DFT results

Compound & Symmetry & System & Theory & Remark & CBM effective mass [m_0] \\
\hline
trigonal Mg$_{4}$SnSiO$_{8}$ & P3m1, No. 156 & uniaxial strain ∥ [1-100]: +2%, transverse dimensions constant & PBEsol & - & 0.41 \\
triclinic C$_{14}$H$_{12}$F$_{12}$I$_{2}$N$_{2}$ & P-1, No. 2 & at p = 2 GPa & SCAN+rVV10 & doubtful & 7.28 \\
orthorhombic CoAsO$_{4}$ & Pnc2, No. 30 & - & mBEEF & - & 1.25 \\
orthorhombic AgC$_{6}$F$_{5}$ & Cmcm, No. 63 & +1.12% [001]/[100] shear strain & r²SCAN+D3(BJ) & - & 1.41 \\
Zn3In2Se6 & R3 & +2.25% uniaxial strain along [11-20], other dimensions held & PBEsol & - & 0.10 \\
KCuF6 & R-3 & - & PBEsol+U & doubtful & 5.54 \\
tetragonal Ca$_{2}$MgSi$_{2}$Se$_{7}$ & P-42$_{1}$m, No. 113 & - & r2SCAN & - & 0.40 \\
monoclinic In$_{3}$Ga$_{2}$AlP$_{6}$ & Pm, No. 6 & at p = 1.5 GPa & PBEsol & - & 0.12 \\
C10H14N4NiO10 & P-1 & - & rVV10 & doubtful & 6.13 \\
trigonal K$_{2}$SrPbSn$_{2}$O$_{7}$ & P3, No. 143 & - & LDA & - & 0.74 \\
tetragonal Cs$_{2}$ZrBr$_{5}$Cl & I4mm, No. 107 & - & r2SCAN & doubtful & 1.75 \\
monoclinic Cu$_{2}$SiSe$_{3}$ & Cc, No. 9 & -2.4% biaxial strain parallel to (010) & PBEsol & - & 0.08 \\
orthorhombic CrBrI$_{2}$ & Amm2, No. 38 & - & rVV10 & not the ground state; doubtful & 0.70 \\
monoclinic BaCdTiSe$_{4}$ & P2$_{1}$/m, No. 11 & +2% biaxial strain parallel to (100) & r2SCAN & doubtful & 1.60 \\
monoclinic C$_{4}$H$_{3}$Cl$_{2}$NS & P2$_{1}$/c, No. 14 & - & r²SCAN+D3(BJ) & - & 2.06 \\
triclinic C$_{11}$H$_{12}$FIN$_{4}$O$_{3}$ & P1, No. 1 & - & vdW-DF3-opt1 & - & 1.90 \\